Calculated properties

Crystal; Symmetry; Method; Bulk modulus B0 [GPa]
Pb4S2SeTe; C2/m, No. 12; PET-OMat-S (machine-learned potential); 47